Calculated properties

With r2SCAN+U, we obtain for BaCu₃Ti₄O₁₂ in Im3̄, no. 204 an average volume per atom of 10.5 Å3/atom.
Calculations on TiAuIn in P63/mmc with r2SCAN yield an average volume per atom of 18.5 Å3/atom.